Computed values

## gas-phase dissociation SiEt2Cl2⁺ → SiEtCl2⁺ + C2H5
ωB97M-V//ωB97X-D3(BJ) results
remark: not checked against measurements
dissociation energy at 0 K: 1.34 eV

## formation of the Br⁺ fragment ion from gaseous HfOBr2⁺ by neutral loss of HfOBr
ωB97M-V//ωB97X-D3(BJ) results
remark: not checked against measurements
dissociation energy at 0 K: 5.83 eV

## formation of the F⁺ fragment ion from gaseous MoF3⁺ by neutral loss of MoF2
ωB97M-V//ωB97X-D3(BJ) results
remark: not checked against measurements
dissociation energy at 0 K: 13.34 eV

## the gas-phase dissociation MoClBr⁺ → MoBr⁺ + Cl
ωB97M-V//ωB97X-D3(BJ) results
remark: not checked against measurements
dissociation energy at 0 K: 3.24 eV

## gas-phase dissociation TiMe2⁺ → TiMe + CH3⁺
ωB97M-V//ωB97X-D3(BJ) results
remark: not checked against measurements
dissociation energy at 0 K: 5.79 eV

## bond cleavage in gaseous YI3⁻ yielding YI2⁻ and a neutral I atom
ωB97M-V//ωB97X-D3(BJ) results
remark: not checked against measurements
dissociation energy at 0 K: 3.86 eV

## gas-phase dissociation CF3OCH3⁺ → CF3 + OCH3⁺ (rearranged), parent molecule: methyl trifluoromethyl ether
ωB97M-V//ωB97X-D3(BJ) results
remark: not checked against measurements
dissociation energy at 0 K: 0.30 eV

## the gas-phase dissociation CoClBr2⁻ → CoClBr⁻ + Br
ωB97M-V//ωB97X-D3(BJ) results
remark: not checked against measurements; unsure, as CCSD(T) disagrees
dissociation energy at 0 K: 3.05 eV

## the gas-phase dissociation MoH2F4⁺ (rearranged) → MoH2F3⁺ (rearranged) + F
ωB97M-V//ωB97X-D3(BJ) results
remark: not checked against measurements
dissociation energy at 0 K: 4.17 eV

## the gas-phase dissociation MoHF3⁺ → MoHF2⁺ + F
ωB97M-V//ωB97X-D3(BJ) results
remark: not checked against measurements
dissociation energy at 0 K: 4.64 eV

## reaction Sn(SH)2⁺(g) → Sn(SH)(g) + SH⁺(g)
ωB97M-V//ωB97X-D3(BJ) results
remark: not checked against measurements
dissociation energy at 0 K: 4.66 eV

## the gas-phase dissociation MoCl3(PMe3)⁺ → MoCl3⁺ + PMe3
ωB97M-V//ωB97X-D3(BJ) results
remark: not checked against measurements
dissociation energy at 0 K: 3.89 eV

## the gas-phase dissociation InMeEt⁺ → InMe + C2H5⁺
ωB97M-V//ωB97X-D3(BJ) results
remark: not checked against measurements
dissociation energy at 0 K: 3.14 eV

## C + H⁻ dissociation channel of gas-phase CH⁻
ωB97M-V//ωB97X-D3(BJ) results
remark: not checked against measurements
dissociation energy at 0 K: 3.93 eV

## formation of the Br⁺ fragment ion from gaseous PtBr2(CO)2⁺ by neutral loss of PtBr(CO)2
ωB97M-V//ωB97X-D3(BJ) results
remark: not checked against measurements
dissociation energy at 0 K: 5.31 eV

## the gas-phase dissociation GeHCl⁻ → GeCl⁻ + H
ωB97M-V//ωB97X-D3(BJ) results
remark: not checked against measurements
dissociation energy at 0 K: 2.79 eV

## the gas-phase dissociation CCl2Br⁺ → CCl2 + Br⁺
ωB97M-V//ωB97X-D3(BJ) results
remark: not checked against measurements
dissociation energy at 0 K: 5.92 eV

## the gas-phase dissociation ReMe4⁻ → ReMe3 + CH3⁻
ωB97M-V//ωB97X-D3(BJ) results
remark: not checked against measurements
dissociation energy at 0 K: 3.39 eV

## formation of the H⁺ fragment ion from gaseous AlH(OH)2⁺ by neutral loss of Al(OH)2
ωB97M-V//ωB97X-D3(BJ) results
remark: not checked against measurements; a structure keeps a stray imaginary mode
dissociation energy at 0 K: 6.48 eV

## reaction TeCl(NH2)⁺(g) → TeCl(g) + NH2⁺(g)
ωB97M-V//ωB97X-D3(BJ) results
remark: not checked against measurements
dissociation energy at 0 K: 5.08 eV

## the gas-phase dissociation TiF4(OH2)⁻ (in loosely held pieces) → TiF3(OH2) + F⁻
ωB97M-V//ωB97X-D3(BJ) results
remark: not checked against measurements
dissociation energy at 0 K: 3.74 eV

## gas-phase dissociation 4-CF3C6H4NH2⁺ → C6H6N (SMILES Nc1cc[c]cc1) + CF3⁺, parent molecule: 4-(trifluoromethyl)aniline
ωB97M-V//ωB97X-D3(BJ) results
remark: not checked against measurements
dissociation energy at 0 K: 5.82 eV

## Ti + H⁻ dissociation channel of gas-phase TiH⁻
ωB97M-V//ωB97X-D3(BJ) results
remark: not checked against measurements; a ground state's spin is unsure
dissociation energy at 0 K: 2.18 eV

## gas-phase dissociation HfCl(OMe)2⁻ → Hf(OMe)2 + Cl⁻
ωB97M-V//ωB97X-D3(BJ) results
remark: not checked against measurements
dissociation energy at 0 K: 2.04 eV